Computed values

r²SCAN gives grain boundary diffusion of B along the Σ7 (321)[-111] symmetric tilt boundary in fcc Ir (remark: this method missed its lab check) an activation energy including any defect formation (along [-111]) of 0.92 eV, an activation energy including any defect formation (along [1-45]) of 1.80 eV, an activation energy in the easiest direction minus the bulk's of -1.48 eV and an activation energy in the easiest direction minus the bulk's, plus the segregation energy of -3.12 eV.
HSE06 predicts that the H-Li pair (H_i–Li_Ga) in wurtzite GaN (charge +1, spin 1, about Cs symmetry, nucleus: N with 4 Ga at 1.94 to 1.96 Å, 3.0 Å from the atom with the most spin, mean of 2 alike) has a principal ¹⁴N hyperfine value (smallest in size) of 0.05 MHz, a principal ¹⁴N hyperfine value (middle in size) of 0.07 MHz, a principal ¹⁴N hyperfine value (largest in size) of 5.12 MHz and a core-polarization part of the isotropic ¹⁴N hyperfine coupling of -1.66 MHz.
PBEsol on r2SCAN geometries predicts that interstitial O (3.4 Å into the electrode from the electrode's outer plane; nearest its centre are O at 0.0 Å, Ta at 2.0 Å and Ta at 2.0 Å) in a stack of monoclinic HfO2(001) between TaN(001) electrodes (remark: atoms' shifts narrowly missed their lab check; one small model of the interface; the stack has a lower, rebuilt form; includes a wider rearrangement of the stack) has an initial-state Ta 4f binding-energy shift caused by the defect (one atom 2.0 Å from the defect's centre, the lower in value of 2 sorts there) of 0.07 eV, an initial-state Ta 4f binding-energy shift caused by the defect (one atom 2.0 Å from the defect's centre, the higher in value of 2 sorts there) of 0.56 eV, an initial-state Ta 4f binding-energy shift caused by the defect (mean over 2 atoms 2.1 Å from the defect's centre) of 0.25 eV, an initial-state N 1s binding-energy shift caused by the defect (one atom 2.3 Å from the defect's centre, the lower in value of 2 sorts there) of -0.66 eV, an initial-state N 1s binding-energy shift caused by the defect (one atom 2.3 Å from the defect's centre, the higher in value of 2 sorts there) of -0.57 eV and an initial-state N 1s binding-energy shift caused by the defect (one atom 2.4 Å from the defect's centre) of -0.80 eV.
r²SCAN predicts that an O vacancy near the interface of monoclinic HfO2(001) on amorphous SiO2 (6.0 Å into the amorphous SiO2 from interface 1, total charge 0, reaction: Si-Si + HF → Si-F + H-Si) (remark: one path at one site in one model; not checked against measurements) has a forward barrier of 1.73 eV, a reverse barrier of 2.85 eV and a reaction energy (final less initial state) of -1.12 eV.
r2SCAN+rVV10//rev-vdW-DF2 gives the reaction SiH3CH3* → SiH2CH3* + H* on Si-terminated Mo3Si(110) precovered with 7.4 Br per nm² (1.35 nm² cell) (remark: not checked against measurements) a reaction energy (each species adsorbed separately) of 0.18 eV.
harmonic transition-state theory on optB88-vdW//rev-vdW-DF2 predicts that the elementary step CH3N(CH3)CH2CHNCH2* + * → CH3N(CH3)CH2CHNCH* + H* on NiAl(100) with Al termination (remark: the same calculation in rev-vdW-DF2 missed its lab check on barriers) has a log10 of the forward rate constant in s⁻¹ (200 °C) of 9.6, a log10 of the forward rate constant in s⁻¹ (300 °C) of 10.2, a log10 of the forward rate constant in s⁻¹ (400 °C) of 10.6 and a log10 of the backward rate constant in s⁻¹ (300 °C, per site at unit coverages) of 7.7.
HSE06 gives substitutional Zn on the Y site (ZnY) in cubic Y2O3 (space group Ia-3) (Y site, CN = 6 (O), d_avg = 2.28 Å, M = 1 μB (q = 0), 0 μB (q = -1)) (remark: the same atoms are lower as another defect) a mass-weighted displacement ΔQ between the charge states (0/-1) of 2.68 amu^½ Å and a largest displacement of an atom between the charge states (0/-1) of 0.15 Å.
PBEsol on r2SCAN geometries gives substitutional Zr on the Si site (ZrSi) in Pd2Si (space group P-62m) (lowest-energy inequivalent site, rich limits bounded by the elemental phases or spontaneous vacancy formation, competing compounds not considered) (remark: not checked against measurements) a solution energy (Pd-rich, Zr from bulk Zr) of -1.46 eV and a solution energy (Si-rich, Zr from bulk Zr) of 0.84 eV.